formula	functional	cell volume per atom [Å3/atom]
vacancy-ordered double perovskite cesium hexachlororuthenate	PBE	33